Computed values

PW91 gives Sr2MnS4 (I4/mmm) (+3.6% biaxial strain in the (001) plane) a calculated bandgap of 0.00 eV.
HSE06@PBE predicts that AlGaSb2 (P3m1) has a calculated bandgap of 0.73 eV.
HSE06@PBE gives a two-dimensional crystal of InTe (indium monotelluride) a calculated bandgap of 1.92 eV.
r2SCAN meta-GGA gives MoGeSi (I4mm) (-2% biaxial strain in the (001) plane) a calculated bandgap of 0.00 eV.
DFT (PBE) gives L11 PdAg (R-3m) a calculated bandgap of 0.00 eV.
r2SCAN meta-GGA predicts that Pb3HfZrTiO9 (P3m1, no. 156) ((0001)-plane biaxial strain: +2%) has a calculated bandgap of 3.13 eV.
DFT-LDA gives a two-dimensional crystal of Ga2TeSe a calculated bandgap of 1.14 eV.
DFT (PBEsol) gives TiMoP (Pmn21) (+1.2% biaxial strain in the (001) plane) a calculated bandgap of 0.00 eV.